Calculated properties

| Crystal | Symmetry | Theory | Remark | ΔH_mix relative to CeNiAl4 (Cmcm) and CeNiSi4 (Cmcm) [meV per atom] |
|---|---|---|---|---|
| monoclinic Ce2Ni2Al3Si5 | Cm | LDA | doubtful: it includes the strain energy of another functional's geometry | -41.81 |
| CeNiAl3Si | Cm | HSE06 | - | -8.327 |